Task: estimate the SevenNet-0 (machine-learned potential) result for Ca1 F4 Hf2 O4 Zn1 in Cm, No. 8 (remark: doubtful: the cell and its end members may not have kept one structure).
Answer: ΔH_mix relative to CaHfO2F2 (R3m) and ZnHfO2F2 (R3m) -16.63 meV per atom